PtYb2Ge6 [No. 38]
functional: DFT-r2SCAN
colour parameter L*: 80
CIELAB a* (+ red, − green): 1
CIELAB yellow-blue coordinate b*: 5
CIELAB chroma: 5

Zn4CaSr [No. 44]
functional: DFT-r2SCAN
colour parameter L*: 84
CIELAB a* (+ red, − green): -1
CIELAB yellow-blue coordinate b*: 2
CIELAB chroma: 2

Rh2LaAs2 [No. 12]
functional: DFT-r2SCAN
colour parameter L*: 73
CIELAB a* (+ red, − green): 1
CIELAB yellow-blue coordinate b*: 5
CIELAB chroma: 5

BiSn2In2 [No. 164]
functional: r²SCAN+rVV10
colour parameter L*: 94
CIELAB a* (+ red, − green): 0.00
CIELAB yellow-blue coordinate b*: -1
CIELAB chroma: 1

CuPdLa [No. 12]
functional: DFT-r2SCAN
colour parameter L*: 75
CIELAB a* (+ red, − green): -1
CIELAB yellow-blue coordinate b*: 1
CIELAB chroma: 2

Ba2NiSi3 [Fmmm]
functional: DFT-r2SCAN
colour parameter L*: 63
CIELAB a* (+ red, − green): 3
CIELAB yellow-blue coordinate b*: -8
CIELAB chroma: 9

Zn2Cu3V [No. 123]
functional: DFT-r2SCAN
colour parameter L*: 81
CIELAB a* (+ red, − green): 0.00
CIELAB yellow-blue coordinate b*: -1
CIELAB chroma: 1

PdMg3Y3Si2 [No. 189]
functional: DFT-r2SCAN
colour parameter L*: 75
CIELAB a* (+ red, − green): 2
CIELAB yellow-blue coordinate b*: -3
CIELAB chroma: 4

Zr2CSb [No. 166]
functional: DFT-r2SCAN
colour parameter L*: 77
CIELAB a* (+ red, − green): -3
CIELAB yellow-blue coordinate b*: 14
CIELAB chroma: 14

ZrMgP [No. 129]
functional: DFT-r2SCAN
colour parameter L*: 69
CIELAB a* (+ red, − green): 1
CIELAB yellow-blue coordinate b*: -4
CIELAB chroma: 4

La2ZnSn [P4/mmm]
functional: DFT-r2SCAN
colour parameter L*: 80
CIELAB a* (+ red, − green): 3
CIELAB yellow-blue coordinate b*: 4
CIELAB chroma: 4

AuCu4Ge [No. 74]
functional: DFT-r2SCAN
colour parameter L*: 84
CIELAB a* (+ red, − green): 1
CIELAB yellow-blue coordinate b*: 6
CIELAB chroma: 6

AuLa4C [No. 15]
functional: DFT-r2SCAN
colour parameter L*: 78
CIELAB a* (+ red, − green): -1
CIELAB yellow-blue coordinate b*: 3
CIELAB chroma: 3

ScMg6S8 [No. 225]
functional: DFT-r2SCAN
colour parameter L*: 39
CIELAB a* (+ red, − green): -2
CIELAB yellow-blue coordinate b*: -9
CIELAB chroma: 9

GaNi2La [No. 51]
functional: DFT-r2SCAN
colour parameter L*: 78
CIELAB a* (+ red, − green): -1
CIELAB yellow-blue coordinate b*: 2
CIELAB chroma: 2

Ti3Nb2Ir [Cmmm]
functional: DFT-r2SCAN
colour parameter L*: 82
CIELAB a* (+ red, − green): -2
CIELAB yellow-blue coordinate b*: 1
CIELAB chroma: 2

RhMg2Sc [No. 99]
functional: DFT-r2SCAN
colour parameter L*: 76
CIELAB a* (+ red, − green): 3
CIELAB yellow-blue coordinate b*: 1
CIELAB chroma: 3

Y4RuCu2Zn [R-3m]
functional: DFT-r2SCAN
colour parameter L*: 74
CIELAB a* (+ red, − green): 0.00
CIELAB yellow-blue coordinate b*: 6
CIELAB chroma: 6

Rh4MgSr2P3 [No. 115]
functional: DFT-r2SCAN
colour parameter L*: 78
CIELAB a* (+ red, − green): -4
CIELAB yellow-blue coordinate b*: 6
CIELAB chroma: 7

ScB9N [R-3m]
functional: DFT-r2SCAN
colour parameter L*: 56
CIELAB a* (+ red, − green): -9
CIELAB yellow-blue coordinate b*: -7
CIELAB chroma: 11

Cu2Sr3As4 [No. 12]
functional: DFT-r2SCAN
colour parameter L*: 72
CIELAB a* (+ red, − green): -1
CIELAB yellow-blue coordinate b*: 1
CIELAB chroma: 1

Nb3CS3 [No. 11]
functional: DFT-r2SCAN
colour parameter L*: 77
CIELAB a* (+ red, − green): -3
CIELAB yellow-blue coordinate b*: 15
CIELAB chroma: 16

IrCoV2 [No. 123]
functional: DFT-r2SCAN
colour parameter L*: 85
CIELAB a* (+ red, − green): 0.00
CIELAB yellow-blue coordinate b*: 1
CIELAB chroma: 1

AlPdIrSc [No. 216]
functional: DFT-r2SCAN
colour parameter L*: 71
CIELAB a* (+ red, − green): 6
CIELAB yellow-blue coordinate b*: 9
CIELAB chroma: 11